With PET-OMat-S (machine-learned potential), we obtain for VRe₇ (space group #123) (remark: without LO-TO splitting) a highest optical phonon frequency at Γ of 234 cm-1.